Crystal	Space group	Functional	Result
Ta5W4Zn	P4/mmm	DFT-r2SCAN	states at the Fermi level per eV per atom of its element (Ta 5d) 0.52; states at the Fermi level per eV per atom of its element (W 5d) 0.69; states at the Fermi level per eV per atom of its element (Zn 3d) 0.021
YIr2PdB	P4/mmm	DFT-r2SCAN	colour CIELAB (L*) 77; colour CIELAB (a*) -2; colour CIELAB (b*) 2; colour CIELAB (C*) 3
HoPd2Ge2	I4/mmm	DFT-r2SCAN	resistivity times mean free path along worst axis 15.2 ×10⁻¹⁶ Ω m²
KS6Br	P-1	r²SCAN+rVV10	formation energy -0.43 eV per atom